Formula & Symmetry & System & Functional & Result \\
\hline
Ba$_{2}$CaCu$_{2}$O$_{6}$Zn & P4/mmm, #123 & - & r²SCAN & highest lattice vibrational frequency 812 cm^-1; highest long-wavelength LO phonon frequency ω$_{LO}$ 809 cm^-1; mean vibrational frequency 265 cm^-1; Debye temperature from the mean phonon frequency 509 K; largest gap in the vibrational density of states (VDOS) 88 cm^-1; ZPVE 49.4 meV per atom \\
Cu$_{2}$F$_{6}$Mg & Pnnm, #58 & at a temperature of 300 K & r²SCAN & median mean free path of heat-carrying phonons 22 nm; median group velocity of heat-carrying phonons 2.5 km/s; thermal-conductivity-weighted median phonon lifetime 7.4 ps \\